| crystal | system | functional | remark | electric quadrupole coupling constant C_Q of the O-17 nucleus [MHz] |
|---|---|---|---|---|
| amorphous InGaZnO4 | O atom (bonded to 1 In, 1 Ga and 1 Zn; 1.94 Å from the defect) at interstitial H (charge +1; as a hydroxyl; nearest metals Ga at 2.3 Å, Zn at 2.5 Å, Zn at 2.5 Å, In at 2.6 Å and Zn at 2.7 Å) | HSE06 on r²SCAN geometries | such values missed their lab check; a learned potential made the glass | 5.25 |